formula & case & theory & remark & result \\
\hline
decomposition of surface-bound CH$_{2}$CCH$_{2}$ to surface-bound CH$_{2}$C and CH$_{2}$ on silicon-terminated tetragonal WSi$_{2}$(112) & - & rev-vdW-DF2 & not checked against measurements; the surface itself rearranges & reaction energy (each species adsorbed separately) -0.09 eV \\
H$_{3}$PO$_{4}$-assisted hydrolysis of the Si–N bond of SiH-NH at a corner of the Si$_{4}$(NH)$_{6}$ cage (silicon nitride cluster model, other corners H-terminated) in aqueous solution & 3 extra explicit H2O, [etchant] = 1 M, associative pathway & LC-ωPBE-D3(BJ)/SMD//B3LYP-D4 & this method missed its lab check; rough, as its top isn't a saddle; ωB97M-V's Si-N barriers are far below those from measured etch rates & Gibbs energy barrier at 25 °C (largest rise from the reactants or any minimum reached first) 14.0 kJ/mol; log10 of the Eyring rate per bond in s⁻¹ (25 °C, 1 mol/L of etchant) 10.3 \\
gas-phase dissociation AlH2(vinyl)⁺ → AlH(vinyl) + H⁺ & - & ωB97M-V//ωB97X-D3(BJ) & not checked against measurements & dissociation energy at 0 K 7.83 eV \\
conversion of surface-bound Si$_{2}$H$_{6}$ to surface-bound SiH$_{3}$SiH$_{2}$ and one H adatom on Ru(0001) with acac preadsorbed at an areal density of 1.9 nm⁻² & 1.59 nm² cell, acac: acetylacetonate & r2SCAN+rVV10//rev-vdW-DF2 & the same calculation in rev-vdW-DF2 missed its lab check on clean surfaces' barriers; an adsorbate has partly split; an adsorbed state may be short-lived & reverse activation barrier from the separately adsorbed products 0.18 eV \\
the gas-phase dissociation SnMe2(OH) → SnMe2 + OH & - & CCSD(T)//ωB97X-D3(BJ) & not checked against measurements & bond dissociation energy at 0 K 2.83 eV \\
H$_{3}$O⁺-promoted hydrolysis of the Si–N bond of the Si3N4 model cluster Si(NH$_{2}$)$_{3}$-NH$_{2}$ in water & 3 extra explicit H2O, [etchant] = 1 M, associative pathway & DLPNO-CCSD(T)/CBS//B3LYP-D4 plus ωB97M-V/SMD solvation & this method missed its lab check & Gibbs energy of the reactant complex relative to the separated reactants (25 °C) -25.6 kJ/mol; Gibbs energy of the first transition state relative to the separated reactants (Si-O forms, 25 °C) 1.3 kJ/mol; Gibbs energy of the first intermediate relative to the separated reactants (adduct, 25 °C) -14.8 kJ/mol; Gibbs energy of the second transition state relative to the separated reactants (3 H transfers, 25 °C) 0.1 kJ/mol; Gibbs energy of the second intermediate relative to the separated reactants (adduct, 25 °C) -92.2 kJ/mol; Gibbs energy of the third transition state relative to the separated reactants (Si-N breaks, 25 °C) -49.0 kJ/mol \\
near-interfacial V_O defect containing 2 added H atoms, a-HfO$_{2}$ on a-InGa$_{3}$Zn$_{2}$O$_{8}$ & at a depth of 1.4 Å in amorphous InGa$_{3}$Zn$_{2}$O$_{8}$ from interface 1 & HISS & one site in one model; one charge is only metastable; the glass itself may hold the carrier; the passivant doesn't stay bonded at the defect; includes a wider rearrangement of the stack; the same calculation in HSE06 missed its lab check & transition level above valence band of amorphous InGa3Zn2O8 (+2/0) 4.67 eV \\
bare, unpassivated ($\bar{1}$11) surface of the monoclinic polymorph of ZrO$_{2}$ & surface O atom (bonded to 2 Zr, and to Zr of the adsorbate; 0.1 Å above the adsorbate-free surface's top heavy atom) beside reacted Zr(NMe2)4 (split into C6H18N3Zr (on O and Zr) and C2H6N (on Zr)), surface coverage 0.75 nm⁻² & PBEsol ΔSCF on r2SCAN+rVV10 geometries & its lab check passed, but had no case like this; other products may be lower & core-level O 1s binding energy (from the vacuum level of the adsorbate-free surface, calibrated to one measured line) 535.18 eV; core-level O 1s binding-energy shift (relative to the substrate's own line) -0.16 eV \\
a 4-layer stack of H-MoTe2 in AbA BcB CaC AbA stacking & sites lettered from the bottom, anions in capitals, doped by two symmetric gates, carriers at 300 K, atoms held fixed & DFT (LDA) & not checked against measurements & share of the carriers on layer 1 from the bottom with 3×10¹³ holes per cm² 0.12; share of the carriers on layer 2 from the bottom with 3×10¹³ holes per cm² 0.19; share of the carriers on layer 3 from the bottom with 3×10¹³ holes per cm² 0.33; share of the carriers on layer 4 from the bottom with 3×10¹³ holes per cm² 0.37; share of the carriers on layer 1 from the bottom with 1×10¹³ holes per cm² 0.04; share of the carriers on layer 2 from the bottom with 1×10¹³ holes per cm² 0.13 \\
additional CN on Ir(111) already covered with 6.8 CN/nm² & 1.03 nm² surface supercell & r2SCAN+rVV10//rev-vdW-DF2 & the same calculation in rev-vdW-DF2 missed its lab check on clean surfaces; the layer rearranges into a higher form than its reference, and a lower one may exist & formation energy (against CH4(g), NH3(g) and H2(g)) 3.59 eV; change in adsorption energy from the clean surface (positive if weaker) 1.06 eV \\
($\bar{1}$11)-oriented monoclinic HfO$_{2}$ after surface hydroxylation (2.3 × 10¹⁴ terminal and 2.3 × 10¹⁴ bridging OH groups/cm²) & surface Hf atom (bonded to 5 O; 1.6 Å below the adsorbate-free surface's top heavy atom) beside the adsorbed product of the step O-H* + (O)2Hf(NEtMe)2* → (O)3Hf(NEtMe)* + HNEtMe (earlier: Hf(NEtMe)4 binds at O-H and loses NEtMe as HNEtMe, then the grafted group loses NEtMe as HNEtMe to another O-H), surface coverage 0.76 nm⁻² & PBEsol ΔSCF on r2SCAN+rVV10 geometries & its lab check passed, but had no case like this; the product may have lower forms; less sure for a transition metal in a compound & core-level Hf 4f7/2 binding-energy shift (relative to the substrate's own line) 0.03 eV \\
interstitial H in non-crystalline In-Ga oxide of metal ratio In:Ga = 1:2 & 180-atom cell, configuration 5, Fermi energy at the conduction band edge, ½H$_{2}$ reference & HISS & a learned potential made the glass; the activation energy is too high, to judge by measurements & lowest formation energy plus long-range migration barrier (charge +1) 1.06 eV \\